In4Si (P-1, #2) was studied in r²SCAN, where its average DOS within approximately ±0.4 eV of the Fermi level equals 0.404 states/eV per atom and its ω_max(Γ) of the simulation cell equals 234.9 cm⁻¹.